Computed values

When an m-HfO2 (110) slab in vacuum (P21/c, 8 cation layers) (after adsorption of 3 NH3 per 38 Å² on each of the two surfaces) is calculated with one-shot HSE06 on r²SCAN+rVV10 orbitals and geometries (remark: not checked against measurements; some molecules are loosely bound and turn easily; sensitive to the arrangement of H; the k-mesh can miss a band edge), the ionisation energy (mean of both faces) is 6.11 eV, the electron affinity (mean of both faces) is 0.76 eV and the calculated band gap (counting any surface states) is 5.3 eV.